First-principles data

According to LDA, the ZrCuGa (11-20) surface in No. 187 (10.4 Å film) (remark: doubtful: it includes the strain energy of another functional's geometry) has a surface energy of 2.4 J/m2.
According to PET-OMAD-S (machine-learned potential), Sr2AgZn in No. 38 has a shear modulus (Hill average) of 11.80 GPa, a Young's modulus (Hill average) of 30.90 GPa, a Poisson's ratio (Hill average) of 0.310, a longitudinal speed of sound in a polycrystal of 2.991 km/s, a transverse speed of sound in a polycrystal of 1.571 km/s and an elastic Debye temperature of 167.8 K.
According to r²SCAN, In2Ga5P3Sb4 in No. 1 has a computed gap between filled and empty levels of 0.000 eV.
According to r²SCAN+rVV10, Pd_Si in β-cristobalite SiO2 in No. 122 (1 in 16) has a substitution energy of 11.4 eV.
At the SevenNet-0 (machine-learned potential) level, Y_Sr in SrAg5 in No. 216 (1 in 4) shows a substitution energy of -0.1 eV.
At the HISS+SOC level, the Li9BiSb2 (001) surface in No. 71 (6.9 Å film) shows a computed smallest direct gap of 0.839 eV.
According to rVV10, a sheet of α-ZrNCl in Pmmn (3 layers) has a cleavage energy of 0.3 J/m2.
According to rev-vdW-DF2, a neutral S-on-Pb antisite (site 1 of 2) in Pb3SnS4 in Amm2 (24-atom cell, from the pure elements) has a formation energy of 2.5 eV.